Calculated properties

Formula, Space group, System, Method, "Electron mass by G0W0, in the lightest direction [mₑ]", "Electron mass by G0W0, in the heaviest direction [mₑ]", Density-of-states mass of the electrons by G0W0 [mₑ], Assured density-of-states mass of the electrons by G0W0 [mₑ], Complexity factor of the electrons by G0W0, Assured complexity factor of the electrons by G0W0
magnesium germanium arsenide (MgGeAs2), "I-42d, tetragonal", "start: r²SCAN, carriers: electrons", G₀W₀@r2SCAN, 0.12, 0.13, 0.12, 0.12, 0.9, 0.9